## orthorhombic Ti5Ir6Zn (No. 71), (001) surface plane, film thickness 12.3 Å
PBEsol results
near-Fermi-level density of states (DOS, window half-width ≈ 0.2 eV): 0.825 states/eV per atom

## monoclinic Fe2Pt2PdNi2 (No. 12), (001) surface plane, film thickness 11.7 Å
r2SCAN results
near-Fermi-level density of states (DOS, window half-width ≈ 0.2 eV): 0.755 states/eV per atom
spin polarization near EF: -62.35 %
maximum atom-resolved spin moment: 3.468 μB

## Ti3Pd2 (P4/mmm), (101) surface, 5.6 Å film
PBEsol results
remark: doubtful
near-Fermi-level density of states (DOS, window half-width ≈ 0.2 eV): 1.228 states/eV per atom

## rhombohedral Mg3ZrCu4 (No. 166), (10-10) surface plane, film thickness 6.4 Å
PBEsol results
near-Fermi-level density of states (DOS, window half-width ≈ 0.2 eV): 0.556 states/eV per atom

## TaNiGa (P-62m), (10-10) surface, 21.7 Å film
HISS results
near-Fermi-level density of states (DOS, window half-width ≈ 0.2 eV): 0.424 states/eV per atom

## hexagonal Mg2Ga (No. 194), (10-11) surface plane, film thickness 10.6 Å
v2-sregTM results
near-Fermi-level density of states (DOS, window half-width ≈ 0.2 eV): 0.401 states/eV per atom

## CoPt4Pd (P4/mmm)
r2SCAN results
near-Fermi-level density of states (DOS, window half-width ≈ 0.2 eV): 1.111 states/eV per atom
spin polarization near EF: -38.02 %
maximum atom-resolved spin moment: 2.230 μB

## PdNiP (P4/nmm), (100) surface, 14.3 Å film
PBEsol results
near-Fermi-level density of states (DOS, window half-width ≈ 0.2 eV): 0.470 states/eV per atom

## tetragonal ZrVAg (No. 129), (110) surface plane, film thickness 8.6 Å
r2SCAN+SOC results
near-Fermi-level density of states (DOS, window half-width ≈ 0.2 eV): 1.085 states/eV per atom

## Nb2VC2, (001) film, about 11 Å thick (on the ordered crystal's own axes), with W for the outermost V
optB88-vdW results
near-Fermi-level density of states (DOS, window half-width ≈ 0.2 eV): 0.679 states/eV per atom

## hexagonal Hf2Se (dihafnium selenide) (No. 194), (10-10) surface plane, film thickness 11.8 Å
r2SCAN results
near-Fermi-level density of states (DOS, window half-width ≈ 0.2 eV): 0.680 states/eV per atom

## orthorhombic TaCo (No. 63), (010) surface plane, film thickness 12.4 Å
r2SCAN+rVV10 results
near-Fermi-level density of states (DOS, window half-width ≈ 0.2 eV): 1.035 states/eV per atom

## monoclinic Y4PdNi (No. 15), (001) surface plane, film thickness 5.1 Å
AM05 results
near-Fermi-level density of states (DOS, window half-width ≈ 0.2 eV): 1.052 states/eV per atom

## Zr5Ag (P4/mmm), (101) surface, 6.1 Å film
HSE06 results
near-Fermi-level density of states (DOS, window half-width ≈ 0.2 eV): 1.048 states/eV per atom

## monoclinic Pd7Ni5 (No. 12), (100) surface plane, film thickness 10.9 Å
PBEsol results
near-Fermi-level density of states (DOS, window half-width ≈ 0.2 eV): 1.601 states/eV per atom
spin polarization near EF: -68.85 %
maximum atom-resolved spin moment: 0.890 μB

## VCrFe (P4/nmm), (100) surface, 5.7 Å film
PBEsol results
remark: doubtful
near-Fermi-level density of states (DOS, window half-width ≈ 0.2 eV): 1.256 states/eV per atom
spin polarization near EF: -16.96 %
maximum atom-resolved spin moment: 2.353 μB

## tetragonal WRu2Si (No. 123), (110) surface plane, film thickness 8.1 Å
r2SCAN+SOC results
near-Fermi-level density of states (DOS, window half-width ≈ 0.2 eV): 0.689 states/eV per atom

## Ta4Rh5, (100)-oriented film, ~8 Å thick ({110} of the parent cubic lattice), outermost Rh replaced by Ru
PBEsol results
near-Fermi-level density of states (DOS, window half-width ≈ 0.2 eV): 0.865 states/eV per atom

## hexagonal Ti2CSb (No. 194), (10-10) surface plane, film thickness 11.1 Å
HSE06 results
near-Fermi-level density of states (DOS, window half-width ≈ 0.2 eV): 0.584 states/eV per atom

## monoclinic Hf2Ti2Se5Te3 (No. 6), two-dimensional crystal, 1-layer
r2SCAN results
near-Fermi-level density of states (DOS, window half-width ≈ 0.2 eV): 0.279 states/eV per atom

## PtNb2Te6 (C2/m), sheet, 1 layer
BEEF-vdW results
near-Fermi-level density of states (DOS, window half-width ≈ 0.2 eV): 0.254 states/eV per atom

## TiNi2Cu (P4/mmm), (110) surface, 10.7 Å film
HSE06 results
near-Fermi-level density of states (DOS, window half-width ≈ 0.2 eV): 0.317 states/eV per atom

## tetragonal Pd4Au4Bi (No. 139), (110) surface plane, film thickness 12.3 Å
vdW-DF-C09 results
near-Fermi-level density of states (DOS, window half-width ≈ 0.2 eV): 0.379 states/eV per atom

## monoclinic Sc4FeGa (No. 15), (010) surface plane, film thickness 11.5 Å
LDA results
near-Fermi-level density of states (DOS, window half-width ≈ 0.2 eV): 1.006 states/eV per atom

## Hf6Sb2As, (10-10) film, about 13 Å thick (on the ordered crystal's own axes), with Nb for the outermost Hf
PBEsol results
near-Fermi-level density of states (DOS, window half-width ≈ 0.2 eV): 0.752 states/eV per atom

## trigonal Pt2PdSn6 (No. 164), (10-10) surface plane, film thickness 11.8 Å
LDA results
near-Fermi-level density of states (DOS, window half-width ≈ 0.2 eV): 0.480 states/eV per atom

## ZrTiAs (I4/mmm)
PBEsol results
near-Fermi-level density of states (DOS, window half-width ≈ 0.2 eV): 0.539 states/eV per atom

## rhombohedral Ni3AuSn6 (No. 166), (11-20) surface plane, film thickness 4.3 Å
r2SCAN results
remark: doubtful
near-Fermi-level density of states (DOS, window half-width ≈ 0.2 eV): 0.509 states/eV per atom

## Ta4GaAlC2 (P-6m2)
r2SCAN results
near-Fermi-level density of states (DOS, window half-width ≈ 0.2 eV): 0.325 states/eV per atom

## orthorhombic MnFe3Co (No. 44), (100) surface plane, film thickness 3.6 Å
HISS results
near-Fermi-level density of states (DOS, window half-width ≈ 0.2 eV): 0.165 states/eV per atom
spin polarization near EF: 51.34 %
maximum atom-resolved spin moment: 4.138 μB

## trigonal Mg2B (No. 164)
rVV10 results
near-Fermi-level density of states (DOS, window half-width ≈ 0.2 eV): 0.294 states/eV per atom

## hexagonal Y3RuGa3Ge2 (No. 189), (10-10) surface plane, film thickness 6.0 Å
PBEsol results
near-Fermi-level density of states (DOS, window half-width ≈ 0.2 eV): 0.674 states/eV per atom